{"formula": "Pt₅S₃Se₅Te₂", "sg": "P3m1", "case": "under 4 GPa pressure", "xc": "r2SCAN+D3(BJ)", "remark": "without LO-TO splitting", "top zone-centre optical mode [1/cm]": 316}
{"formula": "Ti₂Ni₅Pd", "sg": "C222", "xc": "LDA", "average DOS within approximately ±0.4 eV of the Fermi level [states/eV per atom]": 0.896, "excess enthalpy over a mechanical mixture of I4/mmm TiPd₃ and I4/mmm TiNi₃ [meV per atom]": 27.13}
{"formula": "Nb₅Mo", "sg": "Cmmm", "case": "-3.6% uniaxial strain parallel to [010]", "xc": "r2SCAN", "average DOS within approximately ±0.2 eV of the Fermi level [states/eV per atom]": 1.155, "strain energy per atom [meV per atom]": 1.702, "tension-positive uniaxial stress [GPa]": -1.920}
{"formula": "MnSe₂", "sg": "P6₃/mmc", "case": "in the unit cell of VSe₂", "xc": "r2SCAN+SOC", "average DOS within approximately ±0.2 eV of the Fermi level [states/eV per atom]": 0.310, "maximum local spin moment [Bohr magnetons]": 3.417, "highest atom-resolved orbital moment mL in absolute value [Bohr magnetons]": 0.024, "lab value": "unstrained MnSe2 (cubic, Pa-3): ordered moment = 5 μB (for Mn, 4.2 K)"}
{"formula": "Rb₂CaCd₂Te₄", "sg": "C2/m", "xc": "r2SCAN", "formation energy from the elements [eV/atom]": -1.2}
{"formula": "Ag₂SiSe₃", "sg": "Cmc2₁", "xc": "vdW-DF3-opt2", "formation energy from the elements [eV/atom]": -0.2}
{"formula": "SrMnF₆", "sg": "R3̄m", "xc": "QSGW", "calculated bandgap energy [eV]": 8.5}
{"formula": "LuLi₅F₈", "sg": "I4̄m2", "xc": "HSE06", "volumetric mass density [g/cm3]": 4.349, "mean distance to the closest neighbouring atom [Å]": 1.942, "lattice parameter a [Å]": 6.589, "length of lattice vector c [Å]": 6.361, "mean Lu-site bond distance (CN = 8) [Å]": 2.251}
{"formula": "SrMg₄S₂O₃", "sg": "Cm", "xc": "mTASK", "remark": "doubtful", "hole effective mass mh* harmonically averaged over directions [m_e]": 0.981}
{"formula": "La2IrTe", "sg": "R-3m", "xc": "BEEF-vdW", "calculated bandgap energy [eV]": 0.0}
{"formula": "Pt₅AuIn₂", "sg": "I4/mmm", "xc": "PET-OMAD-S (machine-learned potential)", "wavenumber of the lowest-lying optical phonon at the Brillouin zone centre (negative if imaginary) [1/cm]": 61.22}
{"formula": "YZnPO", "sg": "R3̄m", "xc": "r2SCAN0", "calculated bandgap energy [eV]": 2.9}
{"formula": "Ag₂InSnSb₂", "sg": "Cm", "xc": "HSE06", "volume per atom [Å³/atom]": 24}
{"formula": "Na₂SCl₄IBr", "sg": "I4", "xc": "r2SCAN", "remark": "without LO-TO splitting", "top zone-centre optical mode [1/cm]": 280}
{"formula": "TaIrCoAl", "sg": "P4mm", "xc": "LDA", "volume per atom [Å³/atom]": 13}
{"formula": "Fe₂Pd₄CuPt", "sg": "Cmmm", "case": "under 4 GPa pressure", "xc": "v2-sregTM", "net magnetic moment μ [μ_B/atom]": 1.0}